Simulation summary

compound; symmetry; system; method; remark; result
pristine monoclinic HfO₂(001); -; "C atom (in C4H10AlO; bonded to 3 H and Al) of reacted AlMe2(OiPr) (split into C4H10AlO (on Hf and O) and CH3 (on Hf)), coverage 0.95 per nm²"; r2SCAN on r2SCAN+rVV10 geometries; "the surface is metastable, as it has a lower form; other products may be lower"; "ground-state partial charge on C from Bader analysis -0.67 e; Bader charge of C with the core hole (hole charge included) -1.34 e; increase in the adsorbate's Bader electron population with the core hole (an overestimate of the charge transfer) 0.13"
amorphous Al₂O₃ with 7.2 OH groups/nm²; -; "C atom (in a molecule with no bond to the surface; bonded to 3 C and Pt) of intact adsorbed Pt(MeCp)Me3, coverage 0.90 per nm²"; r2SCAN on r2SCAN+rVV10 geometries; "one small patch, and a learned potential made the glass; the surface is metastable, as it has a lower form"; "ground-state partial charge on C from Bader analysis -0.02 e; Bader charge of C with the core hole (hole charge included) -1.19 e; increase in the adsorbate's Bader electron population with the core hole (an overestimate of the charge transfer) 0.06"
bare MgO(100); -; "C atom (bonded to 2 H, N and C; one of 4 alike) of intact adsorbed Hf(NEtMe)4, coverage 0.71 per nm²"; r2SCAN on r2SCAN+rVV10 geometries; -; "ground-state partial charge on C from Bader analysis 0.41 e; Bader charge of C with the core hole (hole charge included) -0.73 e; increase in the adsorbate's Bader electron population with the core hole (an overestimate of the charge transfer) 0.12; initial-state ΔBE(C 1s) range across like atoms (max − min) 0.55 eV"
bare Ru(0001) surface; -; "C atom (in C3H9Si; bonded to 3 H and Si) of the adsorbed product of the step SiMe3(NMe2) → SiMe3* + NMe2*, coverage 0.99 per nm²"; r2SCAN on r2SCAN+rVV10 geometries; the product may have lower forms; "ground-state partial charge on C from Bader analysis -0.66 e; Bader charge of C with the core hole (hole charge included) -1.37 e; increase in the adsorbate's Bader electron population with the core hole (an overestimate of the charge transfer) 0.62"
α-cristobalite SiO2(101) with 4.9 single silanols per nm²; -; "C atom (in C8H23OSb2Si2; bonded to 3 H and C) of the adsorbed product of the step O-Sb(OEt)2* + Sb(SiMe3)3 → O-Sb(OEt)(Sb(SiMe3)2)* + SiMe3(OEt) (earlier: Sb(OEt)3 binds at O-H and loses OEt as EtOH), coverage 0.61 per nm²"; r2SCAN on r2SCAN+rVV10 geometries; the product may have lower forms; ground-state partial charge on C from Bader analysis 0.00 e
bare Si(111), with adatoms and rest atoms (2×2); -; C atom (bonded to 2 H, O and C) of intact adsorbed EtOH, coverage 0.65 per nm²; r2SCAN on r2SCAN+rVV10 geometries; the real surface's full reconstruction is left out; ground-state partial charge on C from Bader analysis 0.42 e
boron monoarsenide; F4̄3m; C on As's site at the coherent twin boundary on (111), a rotation twin, charge -1; r2SCAN (VASP); -; "Bader charge on C at the site closest to the fault plane -2.0 e; minimum C–B separation for the site nearest the fault plane 1.720 Å; distance of the C atom from its nominal position when occupying the site nearest the fault plane 0.01 Å; Bader charge on C in the bulk-like region far from the fault -2.0 e; shortest nearest-neighbour distance d(C–B) at a site remote from the fault 1.724 Å; distance of the C atom from its ideal site in the bulk-like region far from the fault 0.00 Å"
bare β-Ga2O3(010); -; "C atom (in C4H12NSi; bonded to 3 H and N; 2.5 Å above the adsorbate-free surface's top heavy atom) of reacted SiMe2(NMe2)2 (split into C4H12NSi (on Ga and O) and C2H6N (on Ga)), coverage 0.73 per nm²"; r2SCAN on r2SCAN+rVV10 geometries; "the surface is metastable, as it has a lower form; other products may be lower"; "ground-state partial charge on C from Bader analysis 0.27 e; Bader charge of C with the core hole (hole charge included) -0.80 e; increase in the adsorbate's Bader electron population with the core hole (an overestimate of the charge transfer) 0.14"
clean InP(110) surface; -; "C atom (in C2H5Zn; bonded to 3 H and C) of the adsorbed product of the step ZnEt2 → ZnEt* + Et*, coverage 0.68 per nm²"; r2SCAN on r2SCAN+rVV10 geometries; the product may have lower forms; "ground-state partial charge on C from Bader analysis 0.11 e; Bader charge of C with the core hole (hole charge included) -1.09 e; increase in the adsorbate's Bader electron population with the core hole (an overestimate of the charge transfer) 0.22"
bare GaN(10-10); -; "C atom (in C8H13Pt; bonded to 3 H and C) of reacted Pt(MeCp)Me3 (split into C8H13Pt (on Ga and N) and CH3 (on Ga)), coverage 1.01 per nm²"; r2SCAN on r2SCAN+rVV10 geometries; other products may be lower; "ground-state partial charge on C from Bader analysis -0.04 e; Bader charge of C with the core hole (hole charge included) -1.10 e; increase in the adsorbate's Bader electron population with the core hole (an overestimate of the charge transfer) 0.26"
dimerized Ge(100) (2×1) with a monolayer of H, one on each dimer atom; -; "C atom (in C4H12NSi; bonded to 3 H and C; one of 2 alike) of the adsorbed product of the step Ge-H* + SiH2(NEt2)2 → Ge-SiH2(NEt2)* + HNEt2, coverage 0.78 per nm²"; r2SCAN on r2SCAN+rVV10 geometries; the product may have lower forms; "ground-state partial charge on C from Bader analysis 0.01 e; Bader charge of C with the core hole (hole charge included) -1.13 e; increase in the adsorbate's Bader electron population with the core hole (an overestimate of the charge transfer) 0.20"
additional C atom in a-Ta₄N; -; in one cell, at the highest saddle of the easiest endless path, with nearby atoms Ta 2.00, Ta 2.04, Ta 2.08, Ta 2.11 Å away; r2SCAN meta-GGA; a learned potential made the glass; "AIM charge of C -1.64 e; approx. partial volume V_C 8.3 Å3; largest displacement magnitude among host atoms (on Ta) 0.34 Å"
clean RuAl(110) surface; -; "C atom (bonded to H and 2 C, and to Ru of the surface; one of 5 alike) of intact adsorbed NiCp2, coverage 1.00 per nm²"; r2SCAN on r2SCAN+rVV10 geometries; partly dissociated, with a bond stretched by over 18%; "ground-state partial charge on C from Bader analysis -0.26 e; Bader charge of C with the core hole (hole charge included) -1.20 e; increase in the adsorbate's Bader electron population with the core hole (an overestimate of the charge transfer) 0.90; initial-state ΔBE(C 1s) range across like atoms (max − min) 0.59 eV"
clean NiSi(010) slab (Miller indices referred to the Pnma cell with b shortest); -; "C atom (bonded to 3 H and N; one of 3 alike) of intact adsorbed NMe3, coverage 0.89 per nm²"; r2SCAN on r2SCAN+rVV10 geometries; "the thin slab distorts; the surface is metastable, as it has a lower form"; "ground-state partial charge on C from Bader analysis 0.28 e; Bader charge of C with the core hole (hole charge included) -0.83 e; increase in the adsorbate's Bader electron population with the core hole (an overestimate of the charge transfer) 0.32; initial-state ΔBE(C 1s) range across like atoms (max − min) 0.15 eV"
hydroxylated m-ZrO₂(001) slab with 7.5 bridge-bonded OH per nm² of surface; -; "C atom (in C8H24N4Ta; bonded to 3 H and N; one of 8 alike) of the adsorbed product of the step O-H* + Ta(NMe2)5 → O-Ta(NMe2)4* + HNMe2, coverage 0.93 per nm²"; r2SCAN on r2SCAN+rVV10 geometries; the product may have lower forms; "ground-state partial charge on C from Bader analysis 0.42 e; Bader charge of C with the core hole (hole charge included) -0.75 e; increase in the adsorbate's Bader electron population with the core hole (an overestimate of the charge transfer) 0.14; initial-state ΔBE(C 1s) range across like atoms (max − min) 0.49 eV"
bare Cu(111) surface; -; "C atom (bonded to 3 H and O; one of 4 alike) of intact adsorbed Ti(OMe)4, coverage 1.14 per nm²"; r2SCAN on r2SCAN+rVV10 geometries; "the hole is probably overscreened in this small cell; a charge-transfer final state, so the main line may lie higher"; "Bader charge of C with the core hole (hole charge included) -0.59 e; increase in the adsorbate's Bader electron population with the core hole (an overestimate of the charge transfer) 0.69"